First-principles data

Sc$_{4}$NiAl$_{3}$ (P4/mmm); r2SCAN meta-GGA; states at the Fermi level: 0.40 per eV per atom
SrAuZn$_{2}$Al (Imm2); r2SCAN meta-GGA; states at the Fermi level: 0.49 per eV per atom
Ni$_{2}$Ge (P4/nmm); r2SCAN meta-GGA; states at the Fermi level: 0.26 per eV per atom
Sr2Ir2Si2B (C2/m); r2SCAN meta-GGA; states at the Fermi level: 0.31 per eV per atom
Cu$_{4}$Au$_{11}$Zn$_{9}$ (Cmmm); r2SCAN meta-GGA; states at the Fermi level: 0.25 per eV per atom
MgZrRh$_{2}$ (P4/mmm); r2SCAN meta-GGA; states at the Fermi level: 0.15 per eV per atom
Sc$_{6}$NiAl$_{2}$ (P$\bar{6}$2m); r2SCAN meta-GGA; states at the Fermi level: 0.73 per eV per atom
Pd$_{4}$AgP (C2/c); r2SCAN meta-GGA; states at the Fermi level: 0.35 per eV per atom
WNi$_{2}$Cu (P4/mmm); r2SCAN meta-GGA; states at the Fermi level: 0.52 per eV per atom
V$_{4}$AuInC$_{2}$ (P$\bar{6}$m2); r2SCAN meta-GGA; states at the Fermi level: 0.57 per eV per atom
HfTaNb$_{14}$ (Cmmm); r2SCAN meta-GGA; states at the Fermi level: 1.40 per eV per atom
Mg6PtIn3 (Pnnm); r2SCAN meta-GGA; states at the Fermi level: 0.33 per eV per atom
ScZrGa$_{3}$ (Cmcm); r2SCAN meta-GGA; states at the Fermi level: 0.45 per eV per atom
La$_{6}$Ru$_{2}$Sn (C2/m); r2SCAN meta-GGA; states at the Fermi level: 0.78 per eV per atom
Ti$_{2}$IrCu (Cmcm); r2SCAN meta-GGA; states at the Fermi level: 0.56 per eV per atom
Heusler Pd$_{2}$MnGe (Fm$\bar{3}$m); r2SCAN meta-GGA; states at the Fermi level: 0.41 per eV per atom